## Hf2ZrS6, sheet
DFT-LDA results
E$_{vac}$ − E$_{CBM}$: 5.52 eV